Simulation summary

Zr2SnO2Se4 (P-3m1) by HSE06 → calculated least direct gap 1.81 eV
monoclinic Rb2FeScO4 (Pc) by r²SCAN+rVV10 → calculated band gap 2.79 eV